Computed values

N on O's site in amorphous In-Zn oxide (In:Zn = 5:1), at an O site originally bonded to Zn at 1.86 Å, Zn at 1.98 Å, In at 2.04 Å, Fermi level at the conduction band minimum, against ½N2 and ½O2 | DFT (r2SCAN) (remark: a learned potential made the glass; not checked against measurements, and a related check on crystals missed; one site in one model; in a larger cell the conduction band may take its electrons) | defect formation energy, q = -1 4.89 eV